When a Zn atom (bonded to 4 O; 2.98 Å from the defect) at an O vacancy holding one H (charge +1; as H on metal; the missing O was bonded to 1 Ga and 2 Zn; nearest metals Ga at 1.9 Å, Zn at 2.1 Å, Zn at 2.2 Å, Zn at 3.0 Å and Ga at 3.0 Å) in InGaZnO<sub>4</sub> in a low-density amorphous state at 5.24 g/cm³ is calculated with HSE06 on r2SCAN geometries (remark: such values missed their lab check; a learned potential made the glass; includes a lasting rearrangement of the glass), the QCC C_Q for Zn-67 is -14.9 MHz.

We ran r2SCAN meta-GGA on a Zn atom (bonded to 4 O; 3.31 Å from the defect) at interstitial H (charge -1; as H on metal; nearest metals Zn at 1.7 Å, Zn at 1.8 Å, Ga at 2.5 Å, Zn at 3.1 Å and Ga at 3.3 Å) in gallium zinc oxide (amorphous, 1 Ga per 1 Zn) (remark: such values missed their lab check; a learned potential made the glass; usually not the lowest form at this charge) and found that its QCC C_Q for Zn-67 is -25.4 MHz and its asymmetry parameter η of the electric field gradient tensor is 0.52.

When a Zn atom (bonded to 4 O at 1.93 to 2.03 Å) in amorphous phase of In-Ga-Zn-O with 1:2:1 cation stoichiometry (defect-free, melt-quenched sample 4) is calculated with LAK on r2SCAN geometries (remark: such values missed their lab check; a learned potential made the glass), the QCC C_Q for Zn-67 is 37.3 MHz.

When a Zn atom (neighbours O at 1.87, 1.91, 1.99 and 2.15 Å; nearest metal Ga at 3.10 Å; 1.85 Å from the defect) at an O vacancy (charge +2; the missing O was bonded to 1 In, 1 Ga and 2 Zn; nearest metals Zn at 1.9 Å, Ga at 2.0 Å, In at 2.0 Å, Zn at 2.7 Å and Zn at 3.7 Å) in amorphous In-Ga-Zn oxide (In:Ga:Zn = 2:1:1) is calculated with HSE06 on r2SCAN geometries (remark: such values missed their lab check; a learned potential made the glass; includes a lasting rearrangement of the glass; the sign means little, as η is near 1), the QCC C_Q for Zn-67 is -24.8 MHz and the asymmetry parameter η of the electric field gradient tensor is 0.85.

We ran r2SCAN with semicore states on a Zn atom (bonded to 4 O at 1.96 to 2.02 Å) in indium zinc oxide (amorphous, 1 In per 3 Zn) (defect-free, melt-quenched sample 4) (remark: such values missed their lab check; a learned potential made the glass) and found that its QCC C_Q for Zn-67 is 12.0 MHz.

We ran HSE06 on r2SCAN geometries on a Zn atom (neighbours O at 1.98, 2.00 and 2.12 Å; H at 1.62 Å; nearest metal In at 3.02 Å; 1.62 Å from the defect) at an O vacancy holding one H (charge +1; as H on metal; the missing O was bonded to 3 In and 1 Zn; nearest metals In at 1.9 Å, Zn at 2.0 Å, In at 2.5 Å, In at 3.1 Å and Zn at 3.5 Å) in amorphous In-Ga-Zn oxide (In:Ga:Zn = 4:2:3) (remark: such values missed their lab check; a learned potential made the glass) and found that its QCC C_Q for Zn-67 is 27.3 MHz and its asymmetry parameter η of the electric field gradient tensor is 0.74.

We ran LAK on r2SCAN geometries on a Zn atom (bonded to 4 O; 2.45 Å from the defect) at interstitial H (charge +1; as a hydroxyl; nearest metals Zn at 2.4 Å, Zn at 2.5 Å, In at 2.8 Å, Ga at 3.0 Å and In at 3.1 Å) in amorphous In-Ga-Zn oxide (In:Ga:Zn = 2:1:2) (remark: such values missed their lab check; a learned potential made the glass) and found that its QCC C_Q for Zn-67 is 16.3 MHz.

When a Zn atom (bonded to 4 O; 3.03 Å from the defect) at an O vacancy holding two H (charge +2; as one H on metal and a hydroxyl; the missing O was bonded to 2 In and 2 Zn; nearest metals Zn at 1.8 Å, In at 2.1 Å, In at 2.4 Å, Zn at 3.0 Å and Ga at 3.4 Å) in amorphous In-Ga-Zn oxide (In:Ga:Zn = 1:1:2) is calculated with r2SCAN meta-GGA (remark: such values missed their lab check; a learned potential made the glass), the QCC C_Q for Zn-67 is 31.0 MHz and the asymmetry parameter η of the electric field gradient tensor is 0.27.